First-principles data

| formula | space group | case | theory | remark | result |
|---|---|---|---|---|---|
| Se3 Ti2 | R-3c, No. 167 | ε_biax = -0.5% in the (0001) plane | HSE06 | - | energy relative to the unstrained cell 0.409 meV/atom; mean in-plane stress, positive in tension -0.622 GPa |
| MgAl2O4 spinel | Fd-3m | +1% uniaxial strain along [110] | LDA | - | energy relative to the unstrained cell 0.723 meV/atom; uniaxial stress, positive in tension 2.691 GPa |
| Ag2 Hg1 S2 Se2 Sn1 | Fmm2, No. 42 | ε_biax = +2.4% in the (001) plane | PBEsol | - | energy relative to the unstrained cell 3.777 meV/atom; mean in-plane stress, positive in tension 0.977 GPa |
| ordered Cd0.75Hg0.25Te | R3m, No. 160 | +0.75% uniaxial strain parallel to [1-100] | Stillinger-Weber (force field) | - | energy relative to the unstrained cell 0.300 meV/atom; uniaxial stress, positive in tension 0.375 GPa |
| alpha-silver gallium oxide | - | ε_biax = -3% in the (0001) plane | r2SCAN | - | energy relative to the unstrained cell 24.20 meV/atom; mean in-plane stress, positive in tension -11.16 GPa |
| Al5N2P2Sb | R3m | +1.5% uniaxial strain along [11-20] | PBEsol | - | energy relative to the unstrained cell 1.435 meV/atom; uniaxial stress, positive in tension 1.736 GPa |
| chalcopyrite zinc silicon phosphide | I-42d, No. 122 | +1.6% uniaxial strain parallel to [100] | PET-OMat-S (machine-learned potential) | - | energy relative to the unstrained cell 1.566 meV/atom; uniaxial stress, positive in tension 1.641 GPa |
| La1 Ni1 O4 | P-1, No. 2 | +2% uniaxial strain parallel to [001] | PET-OMat-S (machine-learned potential) | - | energy relative to the unstrained cell 1.413 meV/atom; uniaxial stress, positive in tension 1.753 GPa |
| Se2 Te1 Zn3 | Imm2, No. 44 | +3% (001) biaxial strain, out-of-plane dimension fixed | r2SCAN | - | energy relative to the unstrained cell 16.87 meV/atom; mean in-plane stress, positive in tension 3.430 GPa |
| ordered Cd0.25Hg0.25Zn0.5Se | P-42m, No. 111 | [110]–[001] shear strain: +3% | MS-B86bl | - | energy relative to the unstrained cell 1.470 meV/atom; shear stress 0.827 GPa |
| rock-salt lead telluride | Fm-3m, No. 225 | +1.5% uniaxial strain parallel to [110] | r2SCAN+SOC | - | energy relative to the unstrained cell 1.123 meV/atom; uniaxial stress, positive in tension 0.669 GPa |
| gray selenium | - | +0.75% uniaxial strain parallel to [1-100] | rVV10 | doubtful: it relaxed to a cell whose proportions differ from the given one's by over 8% | energy relative to the unstrained cell 0.089 meV/atom; uniaxial stress, positive in tension 0.141 GPa |
| Pb3 S4 Se1 Sn2 | R3m, No. 160 | +1.6% (0001) biaxial strain, out-of-plane dimension fixed | PET-OMAD-S (machine-learned potential) | - | energy relative to the unstrained cell 4.603 meV/atom; mean in-plane stress, positive in tension 1.773 GPa |
| ordered Hg0.5Cd0.5C2N2S2 | I-4, No. 82 | -1.5% uniaxial strain parallel to [100] | r2SCAN | - | energy relative to the unstrained cell 0.297 meV/atom; uniaxial stress, positive in tension -0.324 GPa |
| K1 Lu1 Se2 | P-3m1, No. 164 | ε_biax = +2% in the (10-10) plane | PET-MAD-S 1.6 (machine-learned potential) | - | energy relative to the unstrained cell 5.870 meV/atom; mean in-plane stress, positive in tension 1.551 GPa |
| AlVO4 (aluminum vanadate) | F-43m, No. 216 | ε_biax = -2% in the (001) plane | CHGNet 0.3.0 (machine-learned potential) | - | energy relative to the unstrained cell 2.481 meV/atom; mean in-plane stress, positive in tension -0.947 GPa |